Simulation summary

Within GLLB-SC, lead hafnium oxide (Amm2, orthorhombic) (+1.2% biaxial strain in the (100) plane) is found to have a harmonic mean of the directional hole effective masses of 0.671 mₑ.
H2SeO3 (P1) (at 6 GPa) was studied in r2SCAN+D3(BJ), where its harmonic mean of the directional hole effective masses equals 1.754 mₑ.
Na2O (Fm-3m) (+1.5% shear strain between [001] and [110]) was studied in r2SCAN+D3(BJ) (remark: doubtful), where its harmonic mean of the directional hole effective masses equals 5.259 mₑ.
Within GLLB-SC, Ge₃Sn₃N₈ (P6̄, hexagonal) (remark: doubtful) is found to have a harmonic mean of the directional hole effective masses of 1.770 mₑ.
anatase-type tin(IV) oxide (-4.5% biaxial strain in the (100) plane) was studied in r²SCAN (remark: doubtful), where its harmonic mean of the directional hole effective masses equals 2.348 mₑ.
Within GGA-PBE, Y2BiSbO7 (Imma) (+3.6% shear strain between [001] and [010]) (remark: doubtful) is found to have a harmonic mean of the directional hole effective masses of 1.891 mₑ.
Within GGA-PBEsol, SnMg₂GeO₆ (R3, rhombohedral) (remark: doubtful) is found to have a harmonic mean of the directional hole effective masses of 1.857 mₑ.
Sr3WO6 (R-3) (on the lattice of Ca3WO6) was studied in GGA-PBEsol, where its harmonic mean of the directional hole effective masses equals 3.240 mₑ.
Within DFT-LDA, VCaAsO₆ (Cm, monoclinic) (-0.5% biaxial strain in the (001) plane) (remark: doubtful) is found to have a harmonic mean of the directional hole effective masses of 5.912 mₑ.
Within r²SCAN, Al₈P₇N (R3m, rhombohedral) is found to have a harmonic mean of the directional hole effective masses of 0.451 mₑ.
α-trisilicon tetranitride (+3% biaxial strain in the (11-20) plane) was studied in GFN1-xTB (tight binding), where its harmonic mean of the directional hole effective masses equals 3.318 mₑ, its energy difference ΔE with respect to the unstrained lattice equals 21.87 meV/atom and its average in-plane normal stress (+ tensile, − compressive) equals 9.966 GPa.
Within rSCAN, GaLiF₄ (P4̄3m, cubic) (remark: doubtful) is found to have a harmonic mean of the directional hole effective masses of 2.422 mₑ.